DFT results

Crystal	Method	Remark	Log10 of the forward rate constant in s⁻¹ (200 °C)	Log10 of the forward rate constant in s⁻¹ (300 °C)	Log10 of the forward rate constant in s⁻¹ (400 °C)	Log10 of the backward rate constant in s⁻¹ (300 °C, per site at unit coverages)
CHC(O)CCHCO(a) → CHCC(CH)O(a) + CO(a) on the iridium (100) surface	harmonic transition-state theory on optB88-vdW//rev-vdW-DF2	the same calculation in rev-vdW-DF2 missed its lab check on barriers	10.5	10.9	11.2	1.7